Simulation summary

indium aluminum arsenide (InAl3As4) (P-43m) by DFT-r2SCAN -> lattice parameter along the a axis 5.779 Å, ρ 4.263 g/cm³, nearest-neighbor distance averaged over all atoms 2.486 Å, minimum first-shell distance around Al 2.469 Å, longest Al–neighbour distance in the first coordination sphere 2.469 Å
barium lead sulfide (BaPb3S4) (Cmmm) by DFT-r2SCAN -> lattice parameter along the a axis 8.615 Å, b 12.17 Å, lattice constant c 4.310 Å, ρ 6.520 g/cm³, nearest-neighbor distance averaged over all atoms 3.017 Å, minimum first-shell distance around Pb 2.988 Å
Cs2MoOBr5 (I4mm), +1.5% biaxial strain in the (001) plane by DFT-HSE06 -> lattice parameter along the a axis 7.853 Å, lattice constant c 10.74 Å, ρ 3.898 g/cm³, nearest-neighbor distance averaged over all atoms 2.670 Å, minimum first-shell distance around Cs 3.868 Å, longest Cs–neighbour distance in the first coordination sphere 4.012 Å
YScIn2N4 (R-3m), at 10 GPa by DFT-PBEsol -> lattice parameter along the a axis 3.276 Å, lattice constant c 30.94 Å, ρ 7.266 g/cm³, nearest-neighbor distance averaged over all atoms 2.277 Å, minimum first-shell distance around N 2.232 Å, longest N–neighbour distance in the first coordination sphere 2.320 Å
lutetium yttrium oxide (LuYO4) (Cm) by DFT-PBEsol -> lattice parameter along the a axis 6.753 Å, b 3.631 Å, lattice constant c 6.051 Å, ρ 7.378 g/cm³, nearest-neighbor distance averaged over all atoms 1.964 Å, lattice parameter β (conventional cell) 95.90 °
yttrium scandium oxide (YSc3O8) (Cm) by DFT-r2SCAN -> lattice parameter along the a axis 12.86 Å, b 3.461 Å, lattice constant c 6.621 Å, ρ 4.370 g/cm³, nearest-neighbor distance averaged over all atoms 1.902 Å, lattice parameter β (conventional cell) 114.8 °
copper bismuth chromium oxide (CuBi2CrO6) (C2/m) by DFT-r2SCAN -> lattice parameter along the a axis 9.940 Å, b 5.306 Å, ρ 8.578 g/cm³, nearest-neighbor distance averaged over all atoms 1.988 Å, lattice parameter β (conventional cell) 117.1 °, mean bond length at the Bi site for 5-fold coordination 2.353 Å
Mg2Zn3CdSe2Te4 (C2) by DFT-r2SCAN -> lattice parameter along the a axis 6.157 Å, b 18.36 Å, lattice constant c 6.158 Å, ρ 4.893 g/cm³, nearest-neighbor distance averaged over all atoms 2.610 Å, lattice parameter β (conventional cell) 90.36 °
chromium germanide (Cr3Ge) (Pm-3n), -1.5% biaxial strain in the (111) plane by DFT-r2SCAN -> lattice parameter along the a axis 4.519 Å, ρ 8.232 g/cm³, nearest-neighbor distance averaged over all atoms 2.322 Å, minimum first-shell distance around Cr 2.260 Å, longest Cr–neighbour distance in the first coordination sphere 2.811 Å, perpendicular strain ε_⊥ along the (111) normal 1.148 %; vs lab value: unstrained Cr3Ge (cubic, Pm-3n): density 7.28 g/cm³; unstrained Cr3Ge (β-W type, Pm-3n): a = 4.623 Å
Ba2BiTaO6 (R-3) by DFT-HSE06 -> lattice parameter along the a axis 6.081 Å, lattice constant c 14.70 Å, ρ 8.049 g/cm³, nearest-neighbor distance averaged over all atoms 2.172 Å
LaAlWO6 (P312) by DFT-r2SCAN -> lattice parameter along the a axis 5.065 Å, lattice constant c 5.186 Å, ρ 6.425 g/cm³, nearest-neighbor distance averaged over all atoms 1.966 Å
titanium zinc indium nitride (Ti4ZnInN2) (P-6m2), -3% uniaxial strain along [1-100] by DFT-r2SCAN -> lattice parameter along the a axis 2.977 Å, lattice constant c 13.76 Å, ρ 6.181 g/cm³, nearest-neighbor distance averaged over all atoms 2.258 Å, minimum first-shell distance around N 2.048 Å, longest N–neighbour distance in the first coordination sphere 2.087 Å